Calculated properties

Ti2AgAuZn4 (P4/mmm) by PBEsol (remark: doubtful: the cell and its end members may not have kept one structure) -> energy of mixing ΔE_mix (reference states: TiAuZn2 and TiAgZn2, both in space group P4/mmm) 4.639 meV per atom
Sc2MnGe2 (P4/mbm), Mo substituting for Mn (Mo_Mn), 1 in 6 by HSE06 (remark: not the ground state) -> ΔE_sub 0.44 eV
Ti6Pb2O (P-3m1), (10-10)-oriented surface, 5.1 Å film by PBEsol -> DOS near EF (about ±0.2 eV) 1.290 states/eV per atom
V9W (P21/m), (010)-oriented surface, 8.4 Å film by HSE06 (remark: doubtful: it includes the strain energy of another functional's geometry) -> surface energy γ 2.71 J m⁻²